r2SCAN+rVV10 predicts that the Ir(111)/Pca2_1-Hf0.5Zr0.5O2(111)/Ir(111) junction in short circuit (6 cation planes thick, ordered alloy, fcc Ir strained to fit the film, abrupt single-domain model, polarization counted from cubic fluorite, with 1/2 O removed and 1/2 N added for each outermost cation at its top interface, polarized away from the top interface, at the interface that the polarization points away from) (remark: not checked against measurements) has a number of contacts per unit area between film Hf and electrode Ir atoms of 13.3 per nm², a minimum Hf(film)–Ir(electrode) interatomic distance d_min of 2.84 Å, a mean contact distance d(Hf_film–Ir_electrode) of 3.28 Å, a number of contacts per unit area between film Zr and electrode Ir atoms of 13.3 per nm², a minimum Zr(film)–Ir(electrode) interatomic distance d_min of 2.97 Å and a mean contact distance d(Zr_film–Ir_electrode) of 3.33 Å.